[r2SCAN shifted to the HSE06 gap] Tl5YF8 (space group I-4): onset of direct absorption at 1 per μm = 3.98 eV, computed onset above band gap = 0.01 eV, onset of direct absorption at 10 per μm = 4.43 eV, direct absorption at 589 nm = 0.00 per μm, efficiency of an ideal solar cell 0.5 μm thick by direct absorption = 0.0 %
[r2SCAN+U shifted to the HSE06 gap] MnInF4 (space group P-1, triclinic): onset of direct absorption at 1 per μm = 3.23 eV, computed onset above band gap = 0.05 eV, onset of direct absorption at 10 per μm = 3.47 eV, direct absorption at 589 nm = 0.00 per μm, efficiency of an ideal solar cell 0.5 μm thick by direct absorption = 2.6 %
[r2SCAN shifted to the HSE06 gap] BaB2O4 (space group Pbcn): onset of direct absorption at 1 per μm = 6.86 eV, computed onset above band gap = 0.40 eV, onset of direct absorption at 10 per μm = 8.05 eV, direct absorption at 589 nm = 0.00 per μm, efficiency of an ideal solar cell 0.5 μm thick by direct absorption = 0.0 %
[r2SCAN shifted to the HSE06 gap] AlF3 (space group Cmcm): onset of direct absorption at 1 per μm = 10.91 eV, computed onset above band gap = 0.65 eV, onset of direct absorption at 10 per μm = 11.28 eV, direct absorption at 589 nm = 0.00 per μm, efficiency of an ideal solar cell 0.5 μm thick by direct absorption = 0.0 %
[r2SCAN+U+rVV10 shifted to the HSE06 gap] C6H12MnO14P2 (space group P-1, triclinic): onset of direct absorption at 1 per μm = 4.98 eV, computed onset above band gap = 1.15 eV, onset of direct absorption at 10 per μm = 5.06 eV, direct absorption at 589 nm = 0.00 per μm, efficiency of an ideal solar cell 0.5 μm thick by direct absorption = 0.0 %
[r2SCAN shifted to the HSE06 gap] SrGaTaO5 (space group C2/c): onset of direct absorption at 1 per μm = 5.62 eV, computed onset above band gap = 0.37 eV, onset of direct absorption at 10 per μm = 6.03 eV, direct absorption at 589 nm = 0.00 per μm, efficiency of an ideal solar cell 0.5 μm thick by direct absorption = 0.0 %
[r2SCAN+rVV10 shifted to the HSE06 gap] Pb2PdCl6 (space group P21/c): onset of direct absorption at 1 per μm = 2.98 eV, computed onset above band gap = 0.11 eV, onset of direct absorption at 10 per μm = 2.99 eV, direct absorption at 589 nm = 0.00 per μm, efficiency of an ideal solar cell 0.5 μm thick by direct absorption = 4.6 %
[r2SCAN+rVV10 shifted to the HSE06 gap] MgGa2Br4 (space group C2/m, monoclinic): onset of direct absorption at 1 per μm = 3.43 eV, computed onset above band gap = 0.18 eV, onset of direct absorption at 10 per μm = 3.49 eV, direct absorption at 589 nm = 0.00 per μm, efficiency of an ideal solar cell 0.5 μm thick by direct absorption = 1.5 %
[r2SCAN shifted to the HSE06 gap] K3GaF6 (space group P21/c, monoclinic): onset of direct absorption at 1 per μm = 8.89 eV, computed onset above band gap = 0.38 eV, onset of direct absorption at 10 per μm = 9.28 eV, direct absorption at 589 nm = 0.00 per μm, efficiency of an ideal solar cell 0.5 μm thick by direct absorption = 0.0 %
[r2SCAN+rVV10 shifted to the HSE06 gap] C7H10Cl3NO4 (space group P31, trigonal): onset of direct absorption at 1 per μm = 5.86 eV, computed onset above band gap = 0.07 eV, onset of direct absorption at 10 per μm = 6.28 eV, direct absorption at 589 nm = 0.00 per μm, efficiency of an ideal solar cell 0.5 μm thick by direct absorption = 0.0 %
[r2SCAN+rVV10 shifted to the HSE06 gap] C8H10FeN4O6S2 (space group P-1): onset of direct absorption at 1 per μm = 3.93 eV, computed onset above band gap = 0.60 eV, onset of direct absorption at 10 per μm = 5.20 eV, direct absorption at 589 nm = 0.00 per μm, efficiency of an ideal solar cell 0.5 μm thick by direct absorption = 0.3 %
[r2SCAN shifted to the HSE06 gap] TeSe2O6 (space group P21/c): onset of direct absorption at 1 per μm = 3.00 eV, computed onset above band gap = 0.14 eV, onset of direct absorption at 10 per μm = 3.53 eV, direct absorption at 589 nm = 0.00 per μm, efficiency of an ideal solar cell 0.5 μm thick by direct absorption = 4.3 %
[r2SCAN+U shifted to the HSE06 gap] K3Cr(OH)6 (space group R-3c): onset of direct absorption at 1 per μm = 5.45 eV, computed onset above band gap = 0.81 eV, onset of direct absorption at 10 per μm = 6.59 eV, direct absorption at 589 nm = 0.00 per μm, efficiency of an ideal solar cell 0.5 μm thick by direct absorption = 0.0 %
[r2SCAN shifted to the HSE06 gap] ordered Sr0.75Ca0.25O (space group Cmmm, orthorhombic): onset of direct absorption at 1 per μm = 4.92 eV, computed onset above band gap = 0.11 eV, onset of direct absorption at 10 per μm = 5.32 eV, direct absorption at 589 nm = 0.00 per μm, efficiency of an ideal solar cell 0.5 μm thick by direct absorption = 0.0 %
[r2SCAN shifted to the HSE06 gap] Cs3In2F9 (space group P-3m1, trigonal): onset of direct absorption at 1 per μm = 6.38 eV, computed onset above band gap = 0.20 eV, onset of direct absorption at 10 per μm = 7.79 eV, direct absorption at 589 nm = 0.00 per μm, efficiency of an ideal solar cell 0.5 μm thick by direct absorption = 0.0 %
[r2SCAN+rVV10 shifted to the HSE06 gap] Pb(XeF2)3(AsF6)2 (space group C2/m, monoclinic): onset of direct absorption at 1 per μm = 4.41 eV, computed onset above band gap = 0.01 eV, onset of direct absorption at 10 per μm = 4.66 eV, direct absorption at 589 nm = 0.00 per μm, efficiency of an ideal solar cell 0.5 μm thick by direct absorption = 0.0 %
[r2SCAN+U+rVV10 shifted to the HSE06 gap] Cs3MnBr5 (space group I4/mcm, tetragonal): onset of direct absorption at 1 per μm = 5.07 eV, computed onset above band gap = 0.12 eV, onset of direct absorption at 10 per μm = 5.98 eV, direct absorption at 589 nm = 0.00 per μm, efficiency of an ideal solar cell 0.5 μm thick by direct absorption = 0.0 %
[r2SCAN shifted to the HSE06 gap] CF-type CaAl2O4: onset of direct absorption at 1 per μm = 7.25 eV, computed onset above band gap = 0.50 eV, onset of direct absorption at 10 per μm = 8.25 eV, direct absorption at 589 nm = 0.00 per μm, efficiency of an ideal solar cell 0.5 μm thick by direct absorption = 0.0 %
[r2SCAN+rVV10 shifted to the HSE06 gap] AgPb2BrCl4 (space group C2/m): onset of direct absorption at 1 per μm = 4.24 eV, computed onset above band gap = 0.39 eV, onset of direct absorption at 10 per μm = 4.53 eV, direct absorption at 589 nm = 0.00 per μm, efficiency of an ideal solar cell 0.5 μm thick by direct absorption = 0.0 %
[r2SCAN shifted to the HSE06 gap with spin–orbit coupling] TlPb2LaBr8 (space group P2/m, monoclinic): onset of direct absorption at 1 per μm = 3.24 eV, computed onset above band gap = 0.36 eV, onset of direct absorption at 10 per μm = 3.72 eV, direct absorption at 589 nm = 0.00 per μm, efficiency of an ideal solar cell 0.5 μm thick by direct absorption = 2.2 %
[r2SCAN+rVV10 shifted to the HSE06 gap] Rb3Y3HfS8 (space group R-3m, rhombohedral): onset of direct absorption at 1 per μm = 3.43 eV, computed onset above band gap = 0.53 eV, onset of direct absorption at 10 per μm = 3.82 eV, direct absorption at 589 nm = 0.00 per μm, efficiency of an ideal solar cell 0.5 μm thick by direct absorption = 1.8 %
[r2SCAN+rVV10 shifted to the HSE06 gap] C30H46 (space group P-1, triclinic): onset of direct absorption at 1 per μm = 5.36 eV, computed onset above band gap = 0.10 eV, onset of direct absorption at 10 per μm = 5.36 eV, direct absorption at 589 nm = 0.00 per μm, efficiency of an ideal solar cell 0.5 μm thick by direct absorption = 0.0 %
[r2SCAN shifted to the HSE06 gap] LiMg(NH3)2(BH4)3 (space group P63/m, hexagonal): onset of direct absorption at 1 per μm = 8.09 eV, computed onset above band gap = 0.20 eV, onset of direct absorption at 10 per μm = 8.35 eV, direct absorption at 589 nm = 0.00 per μm, efficiency of an ideal solar cell 0.5 μm thick by direct absorption = 0.0 %
[r2SCAN shifted to the HSE06 gap] CaHf(BO3)2 (space group R-3): onset of direct absorption at 1 per μm = 7.04 eV, computed onset above band gap = 0.06 eV, onset of direct absorption at 10 per μm = 7.62 eV, direct absorption at 589 nm = 0.00 per μm, efficiency of an ideal solar cell 0.5 μm thick by direct absorption = 0.0 %
[r2SCAN shifted to the HSE06 gap] CuZnV2O7 (space group C2, monoclinic): onset of direct absorption at 1 per μm = 3.62 eV, computed onset above band gap = 0.29 eV, onset of direct absorption at 10 per μm = 4.59 eV, direct absorption at 589 nm = 0.00 per μm, efficiency of an ideal solar cell 0.5 μm thick by direct absorption = 0.7 %
[r2SCAN shifted to the HSE06 gap] Nd2MgSnO6 (space group P21/c, monoclinic) (remark: 4f levels left out): onset of direct absorption at 1 per μm = 5.98 eV, computed onset above band gap = 0.11 eV, onset of direct absorption at 10 per μm = 6.42 eV, direct absorption at 589 nm = 0.00 per μm, efficiency of an ideal solar cell 0.5 μm thick by direct absorption = 0.0 %
[r2SCAN+rVV10 shifted to the HSE06 gap] C8H10N14O4 (space group P-1, triclinic): onset of direct absorption at 1 per μm = 3.24 eV, computed onset above band gap = 0.35 eV, onset of direct absorption at 10 per μm = 3.34 eV, direct absorption at 589 nm = 0.00 per μm, efficiency of an ideal solar cell 0.5 μm thick by direct absorption = 2.3 %
[r2SCAN+U+rVV10 shifted to the HSE06 gap] Co2(TeO3)Cl2 (space group P21/m): onset of direct absorption at 1 per μm = 4.27 eV, computed onset above band gap = 0.15 eV, onset of direct absorption at 10 per μm = 4.75 eV, direct absorption at 589 nm = 0.00 per μm, efficiency of an ideal solar cell 0.5 μm thick by direct absorption = 0.0 %
[r2SCAN+rVV10 shifted to the HSE06 gap] Na(H2)(SH) (space group Pmc21, orthorhombic): onset of direct absorption at 1 per μm = 4.53 eV, computed onset above band gap = 0.10 eV, onset of direct absorption at 10 per μm = 5.13 eV, direct absorption at 589 nm = 0.00 per μm, efficiency of an ideal solar cell 0.5 μm thick by direct absorption = 0.0 %
[r2SCAN+U shifted to the HSE06 gap] Ni2HfSnO6 (space group R3, rhombohedral): onset of direct absorption at 1 per μm = 4.97 eV, computed onset above band gap = 0.43 eV, onset of direct absorption at 10 per μm = 5.19 eV, direct absorption at 589 nm = 0.00 per μm, efficiency of an ideal solar cell 0.5 μm thick by direct absorption = 0.0 %
[r2SCAN shifted to the HSE06 gap] Ag2PbGeF8 (space group P2/m, monoclinic): onset of direct absorption at 1 per μm = 4.37 eV, computed onset above band gap = 0.57 eV, onset of direct absorption at 10 per μm = 6.35 eV, direct absorption at 589 nm = 0.00 per μm, efficiency of an ideal solar cell 0.5 μm thick by direct absorption = 0.0 %
[r2SCAN shifted to the HSE06 gap] HoP3O9 (space group Cc, monoclinic) (remark: 4f levels left out): onset of direct absorption at 1 per μm = 8.65 eV, computed onset above band gap = 1.01 eV, onset of direct absorption at 10 per μm = 8.94 eV, direct absorption at 589 nm = 0.00 per μm, efficiency of an ideal solar cell 0.5 μm thick by direct absorption = 0.0 %